{"formula": "Mo(110)/a-SiO2/Mo(110) stack with 1.8 extra O atoms per nm²", "case": "interstitial C (0.3 Å outside the electrode's outer plane; nearest its centre are C at 0.0 Å, Mo at 2.0 Å and Mo at 2.0 Å) in a stack", "xc": "PBEsol on r²SCAN geometries", "remark": "atoms' shifts narrowly missed their lab check; one small model of the interface; the stack has a lower, rebuilt form", "defect-induced initial-state Mo 3d binding-energy shift for one atom 3.9 Å from the defect center (lower-valued of 2 site types at that distance) [eV]": -0.10, "defect-induced initial-state Mo 3d binding-energy shift averaged over 2 atoms 3.9 Å from the defect center (higher-valued of 2 site types at that distance) [eV]": 0.01}